formula & symmetry & case & theory & remark & result \\
\hline
diffusion of the interstitial H along the coincidence interface of RuAl(110) with Ta-terminated WC-type TaN(0001) & - & 6:10 surface unit cells, twist angle 24.7°, in-plane strain in TaN of 1.6% and -0.5% & PBEsol & the same calculation in r2SCAN missed its lab check; an idealized interface & diffusion barrier along [001] 0.53 eV; diffusion barrier along [1$\bar{1}$0] 0.53 eV; minimum migration barrier over directions, relative to the bulk value 0.35 eV; migration barrier in the easiest direction minus the bulk's, plus the segregation energy -0.07 eV \\
dissociation of adsorbed WF$_{6}$ into WF$_{5}$* and F* on Si-terminated WSi$_{2}$(112) (tetragonal phase) bearing 4.8 CH$_{3}$ per nm² & - & 1.24 nm² of surface per periodic cell & harmonic transition-state theory on rev-vdW-DF2 & this method missed its lab check on clean surfaces' barriers; the layer rearranges into a higher form than its reference, and a lower one may exist; DFT didn't follow the whole path; may be too fast, as any rise to the separated fragments isn't counted & log10(k$_{f}$/s⁻¹) at 200 °C -6.1; log10(k$_{f}$/s⁻¹) at 300 °C -2.9; log10(k$_{f}$/s⁻¹) at 400 °C -0.6; log10(reaction probability per collision from the gas) at 300 °C, site blocking by the layer ignored -14.0 \\
the reaction Ni(CO)* → Ni* + CO* on Al/Ni-terminated NiAl(110) precovered with 4.3 Al(CH3) per nm² & - & 0.94 nm² cell & optB88-vdW//rev-vdW-DF2 & this method puts whole depositions too far uphill & ΔE$_{rxn}$ (species adsorbed separately) 0.61 eV \\
chlorine incorporated in place of oxygen in an amorphous In-Zn-O network (In-to-Zn ratio of 5 to 1) & - & - & r2SCAN & a learned potential made the glass; not checked against measurements; some sites trap no further electrons; some of its traps are shallow in r2SCAN, and may ionise in a larger cell & σ[ε(+1/-1)], site-to-site 0.41 eV \\
rutile TiO2 & P42/mnm & Co on Ti's site, net spin 1 μB at charge 0 and 2 μB at charge -1, in a metastable form at charge -1 & HSE06 & the same atoms are lower as another defect; a lower electronic state was found; depends on the cell's size; such barriers missed their lab check, and real ones can be far lower & Marcus barrier for electron capture in charge state 0 0.59 eV \\
ordered Hf$_{0.5}$Zr$_{0.5}$O$_{2}$ & Pc, monoclinic & $\mathrm{O_{i}}$–$\mathrm{W_{Hf}}$ complex, polar orthorhombic phase, Hf and Zr in alternate (001) planes, charge -2, spin 1, about C1 symmetry, nucleus: Hf with 7 O at 2.04 to 2.25 Å, 3.59 Å from the atom with the most spin & r2SCAN on HSE06 geometries & hardly checked against measurements for such a metal; the isotropic part lacks core polarization & isotropic hyperfine coupling constant of ¹⁷⁷Hf 6.64 MHz; dipolar ¹⁷⁷Hf hyperfine coupling constant T (A∥ = a$_{iso}$ + 2T) 0.37 MHz \\
the aqueous oxidation of the Si-Ge bond of SiH(GeH3)(OH)-GeH3 (a cluster model of SiGe) by ClO⁻ & - & 3 further explicit waters, etchant at 1 mol/L, one-step oxidation & r2SCAN-D4/SMD//B3LYP-D4 & this method missed its lab check & Gibbs free energy of association of the separated reactants into the reactant complex at 25 °C 12.4 kJ mol⁻¹; Gibbs energy of the transition state relative to the separated reactants (Si-O forms, Ge-O forms, Si-Ge breaks and O-Cl breaks, 25 °C) 38.7 kJ/mol; Gibbs free energy of the product complex relative to the separated reactants at 25 °C -410.2 kJ mol⁻¹ \\
gaseous Rh(C5Me5)(CO)2 & - & name: dicarbonyl(pentamethylcyclopentadienyl)rhodium & G0W0@ωB97X-D3(BJ)//ωB97X-D3(BJ) & not checked against measurements & binding energy of occupied level 13, counted from the highest, with levels of like energy grouped 14.7 eV; binding energy of occupied level 14, counted from the highest, with levels of like energy grouped 14.8 eV; binding energy of occupied level 15, counted from the highest, with levels of like energy grouped 14.8 eV; binding energy of occupied level 16, counted from the highest, with levels of like energy grouped 15.1 eV; binding energy of occupied level 17, counted from the highest, with levels of like energy grouped 15.1 eV; binding energy of occupied level 18, counted from the highest, with levels of like energy grouped 15.4 eV \\
monoclinic hafnium oxide & - & $\mathrm{V_{O}}$–$\mathrm{Zr_{Hf}}$ complex, charge -1, spin 1/2, on the O site with 4 Hf at a mean 2.20 Å, about C1 symmetry, nucleus: Hf with 6 O at 2.02 to 2.28 Å, 3.28 Å from the atom with the most spin & PBEsol on HSE06 geometries & - & local spin population from Voronoi analysis 0.076 electrons \\
O vacancy–F complex in the interface region of Al$_{2}$O$_{3}$ on the Ga-terminated (001) surface of GaAs & - & 0.1 Å into the amorphous Al2O3 from interface 1, the upper cation-terminated (001) face of GaAs against Al2O3 & HSE06 & one site in one model & total spin magnetization in charge state +1 0.00 Bohr magnetons; shortest bond length of the F atom, to Al, charge state +1 1.743 angstrom; Q(F) from IAO analysis, charge state +1 -0.51 e \\
zircon (ZrSiO$_{4}$) & - & $\mathrm{Al_{Si}}$–$\mathrm{Al_{Si}}$ complex, charge -1, spin 1/2, about Cs symmetry, nucleus: Zr with 8 O at 2.08 to 2.32 Å, 2.22 Å from the atom with the most spin & PBEsol on HSE06 geometries & this charge is never the stable one & e²qQ/h (⁹¹Zr) 7.82 MHz; local spin population from Voronoi analysis -0.010 electrons \\
aqueous reaction [Sc(SO$_{4}$)(H$_{2}$O)$_{5}$]+ + H$_{2}$O ⇄ [Sc(SO$_{4}$)(OH)(H$_{2}$O)$_{5}$] + H+ & - & ligand, in any protonation state: sulfate & ωB97M-V/SMD//B3LYP-D4 with 12 explicit outer waters plus a DLPNO-CCSD(T) correction found without them & the same calculation in ωB97M-V/SMD missed its lab check; the method's mean absolute error on like measurements is 1.9 log units & ionisation constant pKa at 25 °C 8.6 \\